## alpha-cristobalite SiO$_2$ (101) surface carrying 4.9 × 10¹⁴ NH$_2$/cm², band of the symmetric N-H stretch of weakly hydrogen-bonded NH2 bonded to Si (the higher in wavenumber of 2 such; 4 modes per cell), cell area 1.6 nm²
PBEsol results
remark: one of several forms of this termination
average length of the stretching bonds: 1.032 Å

## otherwise hydrogen-saturated 2×1 silicon (001) surface, band of the symmetric Si-H stretch of SiH3 bonded to Ge (one mode per cell) at the reacting site after the step SiH4(g) → SiH3* + H* (at the two atoms of one dimer (bare Ge and bare Ge)), cell area 2.4 nm²
rev-vdW-DF2 results
remark: the product may have lower forms
average length of the stretching bonds: 1.496 Å